Calculated properties

IrO2 (iridium oxide) in Pa-3 by DFT (PBEsol) → ΔHf -0.8 eV/atom; vs experiment: IrO2 (P42/mnm): formation enthalpy -58 kcal/mol (298 K)
V2Ru2CoNiPt2 in Pmmm, 2 + 2 superlattice by TM (remark: doubtful: it includes the strain energy of another functional's geometry) → ΔHf -0.3 eV/atom
intermetallic GdYRu2Pd2 in Pmma, (2,2) superlattice by DFT (r2SCAN) (remark: doubtful: it includes the strain energy of another functional's geometry) → ΔHf -0.5 eV/atom
intermetallic BaSrMg6Ag4 in Pmmm, (1,1) superlattice by hybrid DFT (HSE06) (remark: doubtful: it includes the strain energy of another functional's geometry) → ΔHf -0.2 eV/atom